Simulation summary

* BaCo4TiO7 (F-43m): r2SCAN+U ρ 5.52 g/cm^3, energy relative to competing phases 53 meV per atom
* Ge$_{2}$O$_{3}$(OH)Cl (P1): r2SCAN+D4 volume per atom 17 Å^3/atom
* KMoO3 (Pm-3m): r2SCAN+U ρ 4.98 g/cm^3, energy relative to competing phases 62 meV per atom, DOS at E$_{F}$ 0.18 per eV per atom
* Zr$_{3}$Cd (Pm-3m): r2SCAN E$_{f}$ -0.1 eV atom⁻¹
* LiGdMg$_{7}$Ru (P4/mmm): a learned potential, which relaxed it where DFT didn't V (MLIP-relaxed) 21.40 Å^3/atom, formation energy after relaxation with a machine-learned potential only -0.047 eV atom⁻¹, ML-potential energy above competing phases at the potential's own optimised structure 29 meV per atom
* CsC$_{8}$P (P-1): r2SCAN+rVV10 magnetic moment 0.0 μB per atom
* Y$_{5}$Ni$_{4}$ (Immm): r2SCAN ρ 5.80 g/cm^3, energy relative to competing phases 20 meV per atom, crystal binding energy relative to isolated atoms 4.67 eV atom⁻¹, DOS at E$_{F}$ 0.77 per eV per atom
* 2H-LiNbSe2 (P63/mmc): r2SCAN volume per atom 18 Å^3/atom
* K$_{2}$Ge$_{4}$O$_{9}$ (P6$_{3}$/m): r2SCAN magnetic moment 0.0 μB per atom
* CaMgZn$_{4}$N$_{4}$ (P-3m1): HSE06 calculated band gap E$_{g}$ 1.6 eV
* VMnP (Pnma), transition: Néel: PBE disordered spins, mean field Néel temperature in the mean-field approximation from disordered local moments 523 K
* Ra$_{3}$SnO$_{4}$(O$_{2}$) (Cmmm): HSE06 magnetic moment 0.0 μB per atom
* Sr$_{4}$OsO$_{6}$Cl (P4/mmm): r2SCAN+rVV10 calculated lowest direct bandgap 1.48 eV
* double perovskite Gd$_{2}$CoMnO$_{6}$: PBE ρ 7.68 g/cm^3, energy relative to competing phases 37 meV per atom, crystal binding energy relative to isolated atoms 5.93 eV atom⁻¹
* K2NiO3 (Cmcm): r2SCAN+rVV10 ρ 2.98 g/cm^3, energy relative to competing phases 70 meV per atom, crystal binding energy relative to isolated atoms 3.81 eV atom⁻¹
* NaMnH$_{3}$ (R-3m): r2SCAN+rVV10 volume per atom 10 Å^3/atom
* Cr2NiAs3 (R-3c): r2SCAN E$_{f}$ -0.3 eV atom⁻¹
* Be$_{2}$NH (R-3m): the RPA on formation and cohesion (on PBE's orbitals) RPA-calculated E$_{form}$ -0.74 eV atom⁻¹, RPA atomization energy per atom 4.12 eV atom⁻¹
* Li$_{2}$Ni$_{3}$AsO$_{8}$ (R-3): r2SCAN+U (remark: the magnetic order is undecided) magnetic moment 0.2 μB per atom
* Li$_{3}$MgOsO$_{5}$ (C2/c): r2SCAN magnetic moment 0.3 μB per atom
* Na$_{2}$SnS$_{3}$ (Cc): PBEsol E$_{f}$ -0.8 eV atom⁻¹
* Tl$_{4}$CdF$_{6}$ (I4/mmm): HSEsol calculated band gap E$_{g}$ 3.6 eV
* BaRhAsF (P4/nmm): r2SCAN ρ 6.72 g/cm^3, energy relative to competing phases -9 meV per atom, crystal binding energy relative to isolated atoms 4.97 eV atom⁻¹, DOS at E$_{F}$ 0.32 per eV per atom
* RaBaHf2O6 (P63/mmc): HSE06 calculated lowest direct bandgap 4.81 eV, ρ 8.53 g/cm^3, energy relative to competing phases 124 meV per atom
* PbSn3O8 (Pmn21): r2SCAN+rVV10 E$_{f}$ -1.7 eV atom⁻¹
* SrZrN$_{2}$ (R-3m): r2SCAN modulus of rigidity (G) 117 GPa, modulus of elasticity in tension 282 GPa
* NaF$_{2}$ (P-1): HSE06 calculated lowest direct bandgap 4.36 eV
* Mn2Nb2O9 (P1): r2SCAN+U E$_{f}$ -2.4 eV atom⁻¹
* Li$_{5}$AsSe (P4/mmm): r2SCAN E$_{f}$ -1.0 eV atom⁻¹
* GdOsB$_{2}$ (Pnma): PBE ρ 12.07 g/cm^3, crystal binding energy relative to isolated atoms 6.67 eV atom⁻¹, DOS at E$_{F}$ 0.50 per eV per atom
* YbMgPb (Pnma): r2SCAN volume per atom 27 Å^3/atom
* lithium metavanadate (C2/m), spin-paired calculation: r2SCAN+U E$_{f}$ -2.4 eV atom⁻¹